DFT results

Q: What does r²SCAN give for hexagonal delafossite ScCuO2 (uniaxially strained by -3% along [1-100], zero transverse strain)?
A: The static dielectric constant is 12.

Q: What does GGA-PBEsol give for orthorhombic GeSe2 (Fdd2, no. 43)?
A: The static dielectric constant is 12.

Q: What does r²SCAN give for orthorhombic ordered YSc0.5In0.5N2 (Cmmm, no. 65) (at 8 GPa) (remark: doubtful)?
A: The static dielectric constant is 60.

Q: What does GGA-PBEsol give for monoclinic Sr2Bi2O2Te3 (C2/m, no. 12) (remark: doubtful)?
A: The static dielectric constant is 39.

Q: What does r²SCAN give for orthorhombic RbSr2TaO5 (Immm, no. 71)?
A: The static dielectric constant is 21.

Q: What does r²SCAN+D3(BJ) give for MgLu2SnO6 (R-3)?
A: The static dielectric constant is 12.

Task: estimate the GGA-PBEsol result for Be2TeSe (Cmmm).
Answer: static dielectric constant 8

Q: What does r²SCAN give for monoclinic ordered Cs0.5Rb0.5InBr3 (Cm, no. 8)?
A: The static dielectric constant is 5.

Task: estimate the r²SCAN result for θ-Al2O3 (C2/m, no. 12).
Answer: static dielectric constant 8
As measured, Al2O3 (phase not stated) has a static permittivity of 9.8 (ceramic).

Task: estimate the r²SCAN+D3(BJ)-ATM result for Zn2PBr (I-42d) (-1.5% uniaxial strain along [001]).
Answer: static dielectric constant 12

Q: What does GGA-PBEsol give for tetragonal Li2RaSiSe4 (I-42m, no. 121)?
A: The static dielectric constant is 9.

Task: estimate the GGA-PBEsol result for tetragonal NaAlS2 (I-4m2, no. 119).
Answer: static dielectric constant 12